First-principles data

TiPtS<sub>2</sub>Se<sub>2</sub> (space group P-3m1) by rVV10 -> density of states within about 0.2 eV of the Fermi level 0.403 states/eV per atom, shear modulus (Hill average) 23.73 GPa, Young's modulus (Hill average) 60.33 GPa, elastic constant C11 124.2 GPa, elastic constant C12 39.19 GPa, elastic constant C13 23.10 GPa
ZrVRu<sub>2</sub> (space group P4/mmm) by r2SCAN -> density of states within about 0.2 eV of the Fermi level 1.193 states/eV per atom, mean Fermi velocity 2.201 10⁵ m/s
Ca<sub>2</sub>N<sub>2</sub>F (space group C2/c), +2% biaxial strain in the (001) plane by PBEsol -> density of states within about 0.2 eV of the Fermi level 0.273 states/eV per atom, energy relative to the unstrained cell 4.409 meV/atom, mean in-plane stress, positive in tension 2.349 GPa
PtIrCu<sub>2</sub> (space group Fm-3m) by PBEsol -> density of states within about 0.2 eV of the Fermi level 1.691 states/eV per atom, mean Fermi velocity 2.443 10⁵ m/s, elastic constant C11 247.2 GPa, elastic constant C12 247.9 GPa, elastic constant C44 127.4 GPa
Ta<sub>2</sub>Nb<sub>2</sub>Pt (space group Cm), +3.6% uniaxial strain along [010], other dimensions held by r2SCAN+SOC -> density of states within about 0.2 eV of the Fermi level 0.772 states/eV per atom
VGe (space group P213) by HSE06 -> density of states within about 0.2 eV of the Fermi level 0.317 states/eV per atom
SnCdS<sub>2</sub> (space group Pmmm) by rVV10 -> density of states within about 0.2 eV of the Fermi level 0.177 states/eV per atom, mean Fermi velocity 7.094 10⁵ m/s
NbMo<sub>2</sub> (space group Fd-3m) by PBEsol+SOC -> density of states within about 0.2 eV of the Fermi level 1.215 states/eV per atom
TlIrTe2 (space group P-3m1) by HSE06 -> density of states within about 0.2 eV of the Fermi level 0.138 states/eV per atom, shear modulus (Hill average) 26.74 GPa, Young's modulus (Hill average) 69.04 GPa, elastic constant C11 114.5 GPa, elastic constant C12 45.80 GPa, elastic constant C13 31.67 GPa
TiRuGe (space group P-6m2) by LDA -> density of states within about 0.2 eV of the Fermi level 0.920 states/eV per atom, mean Fermi velocity 3.447 10⁵ m/s, Drude plasma energy (mean over directions) 4.896 eV, Drude plasma energy (in the basal plane) 4.932 eV, Drude plasma energy (along c) 4.824 eV, resistivity times mean free path, ρλ (mean over directions) 8.563 10⁻¹⁶ Ω m²
Sn<sub>2</sub>Si<sub>3</sub>C<sub>3</sub> (space group Pm) by MS-B86bl -> density of states within about 0.2 eV of the Fermi level 0.183 states/eV per atom
CaCuAgIn (space group F-43m) by PBEsol -> density of states within about 0.2 eV of the Fermi level 0.446 states/eV per atom, mean Fermi velocity 7.758 10⁵ m/s, shear modulus (Hill average) 19.06 GPa, Young's modulus (Hill average) 52.31 GPa, elastic constant C11 89.04 GPa, elastic constant C12 57.85 GPa
Y3RhIn2Al3 (space group P-62m) by r2SCAN (remark: doubtful) -> density of states within about 0.2 eV of the Fermi level 0.361 states/eV per atom
Mo2CSi (space group Pmn21) by BLYP -> density of states within about 0.2 eV of the Fermi level 0.590 states/eV per atom
ruthenium monosilicide (space group P4/nmm), on the lattice of PtSi by r2SCAN -> density of states within about 0.2 eV of the Fermi level 0.674 states/eV per atom, mean Fermi velocity 3.789 10⁵ m/s, spin polarisation near the Fermi level 16.85 %, largest spin moment on one atom 0.715 μB
HfZr<sub>2</sub>Al (space group I4/mmm) by rev-vdW-DF2 -> density of states within about 0.2 eV of the Fermi level 0.834 states/eV per atom, mean Fermi velocity 3.336 10⁵ m/s
VAu (space group P4/nmm), at 16 GPa by rSCAN -> density of states within about 0.2 eV of the Fermi level 0.533 states/eV per atom, mean Fermi velocity 4.031 10⁵ m/s, spin polarisation near the Fermi level 28.57 %, largest spin moment on one atom 0.809 μB
Ag<sub>2</sub>Au<sub>3</sub>Zn (space group P4/mmm) by optB86b-vdW -> density of states within about 0.2 eV of the Fermi level 0.281 states/eV per atom
HfMoGa (space group Imma) by BLYP -> density of states within about 0.2 eV of the Fermi level 0.712 states/eV per atom
Sn<sub>2</sub>GaSbS<sub>5</sub> (space group R3m) by SOGGA -> density of states within about 0.2 eV of the Fermi level 0.178 states/eV per atom
BaSrPdGa (space group R3m), at 4 GPa by r2SCAN+rVV10 -> density of states within about 0.2 eV of the Fermi level 1.002 states/eV per atom, mean Fermi velocity 3.094 10⁵ m/s
Sn<sub>2</sub>InN (space group R-3m) by rev-vdW-DF2 -> density of states within about 0.2 eV of the Fermi level 0.339 states/eV per atom, mean Fermi velocity 9.949 10⁵ m/s
HfTaGa (space group Fmmm) by mBEEF -> density of states within about 0.2 eV of the Fermi level 0.398 states/eV per atom
Nb3W2Mo4 (space group P-3m1) by PBEsol (remark: doubtful) -> density of states within about 0.2 eV of the Fermi level 0.546 states/eV per atom
Ta3W2Mo (space group P4/mmm) by rev-vdW-DF2 -> density of states within about 0.2 eV of the Fermi level 0.721 states/eV per atom
Mo<sub>3</sub>Ru (space group P4/mmm) by AM05 -> density of states within about 0.2 eV of the Fermi level 1.160 states/eV per atom, mean Fermi velocity 3.530 10⁵ m/s
palladium silicide (space group P-62m) by rSCAN -> density of states within about 0.2 eV of the Fermi level 0.194 states/eV per atom
ZrVC<sub>2</sub> (space group P6<sub>3</sub>/mmc) by r2SCAN -> density of states within about 0.2 eV of the Fermi level 0.455 states/eV per atom
Sr<sub>2</sub>MoWO<sub>6</sub> (space group P-1) by vdW-DF-cx -> density of states within about 0.2 eV of the Fermi level 0.380 states/eV per atom
full-Heusler ScPd<sub>2</sub>Sn by SCAN+rVV10 -> density of states within about 0.2 eV of the Fermi level 0.429 states/eV per atom, mean Fermi velocity 5.508 10⁵ m/s
Ca2Zn2In (space group Immm) by r2SCAN -> density of states within about 0.2 eV of the Fermi level 0.432 states/eV per atom, Drude plasma energy (mean over directions) 4.611 eV, resistivity times mean free path, ρλ (mean over directions) 16.60 10⁻¹⁶ Ω m²
TaPd<sub>2</sub> (space group Immm), -2.25% uniaxial strain along [001] by OFR2 -> density of states within about 0.2 eV of the Fermi level 0.589 states/eV per atom, mean Fermi velocity 5.333 10⁵ m/s, energy relative to the unstrained cell 6.759 meV/atom, uniaxial stress, positive in tension -6.387 GPa